Computed values

Task: estimate the the study of a defect (r²SCAN, against HSE06's band edges, with one trapped carrier's self-interaction removed) result for the point defect Cl(i) in ordered Sn0.75Ge0.25O2 (space group Immm, No. 71).
Answer: defect's formation energy in mid-gap, under the growth that favours it 6.24 eV and interstitial's formation energy in mid-gap, from its element 5.04 eV

Task: estimate the DD-r²SCANH with spin-orbit coupling result for GaAcO3 (space group Pm-3m, No. 221).
Answer: excess of the least direct gap over the band gap by DD-r2SCANH 0.00 eV

Task: estimate the r²SCAN+rVV10 result for SnCu2SeS2 (space group Cmc2_1, No. 36).
Answer: density 5.19 g/cm³, energy above competing phases 33 meV/atom and cohesive energy 3.82 eV/atom

Q: What does r2SCAN give for TiCoO3 (space group R-3, No. 148)?
A: The shear modulus is 75 GPa and the Young's modulus is 201 GPa.